First-principles data

monoclinic La4Ir2Rh (C2/m, #12), (110) facet, film thickness 12.2 Å by vdW-DF2 (remark: doubtful: it includes the strain energy of another functional's geometry) -> surface energy per unit area 1.07 J m-2
Co (Fm-3m), Re substituting for Co, 1 in 27 by TASK -> DOS within ~0.4 eV of EF 0.903 states/eV per atom, spin polarization around the Fermi energy -60.67 %, cell spin magnetic moment 48.09 Bohr magnetons, highest spin magnetic moment among all atomic sites 1.888 Bohr magnetons